{"compound": "ZnGeN2", "space_group": "P21/c", "system": "+1.5% biaxial strain in the (001) plane", "method": "GGA-PBEsol", "energy relative to the unstrained cell [meV/atom]": 4.211, "mean in-plane stress, positive in tension [GPa]": 4.088}